Computed values

α-cristobalite SiO2(101) slab bearing 4.9 single silanols (≡Si-OH) per square nanometer of surface, band of the Si-O stretch of OH bonded to Si (mixed with the motion of the slab's own bonds; 2 modes per cell) at the reacting site after the step O-H* + Si(nPr)Cl3 → O-SiCl3* + C3H8, 1.6 nm² supercell | r2SCAN+rVV10 (remark: not checked against measurements; the product may have lower forms) | infrared intensity (per cell, field normal to the surface): 43 km/mol